At the r2SCAN meta-GGA level, V5CN4 (No. 166) (at a pressure of 9 GPa) shows a calculated band gap of 0.00 eV.
According to DFT (PBEsol), V3O4 (No. 227) (biaxial ε∥ = +2.4%, (001) plane) has a calculated band gap of 0.00 eV.
At the optB86b-vdW level, Y2Ni3PCl (R3m) (+2% uniaxial strain along [0001]) shows a calculated band gap of 0.00 eV.
According to HSE06@PBE, lithium metaarsenite (No. 156) (lattice fixed to that of LiSbO2) has a calculated band gap of 2.83 eV.